We ran GGA-PBEsol on a (010)-oriented surface of calcium molybdenum oxide (CaMoO₃) [Pnma] and found that its surface formation energy is 1.26 J/m^2.

When a (321)-oriented surface of Zr₄CoPd intermetallic [I422] is calculated with r²SCAN, the surface formation energy is 1.81 J/m^2.

When Y₄Se₅S (201) [C2/m] is calculated with r2SCAN+rVV10, the surface formation energy is 0.64 J/m^2.

We ran r²SCAN on a (001)-oriented surface of copper mercury aluminum telluride (CuHg₂AlTe₄) [I4̄2m] (differently terminated) and found that its surface formation energy is 0.83 J/m^2.